{"formula": "MnZnF4", "sg": "P21/c", "case": "(010) surface, 4.8 Å film", "xc": "LDA+U", "remark": "not the ground state", "magnetic moment [μ_B/atom]": 0.83}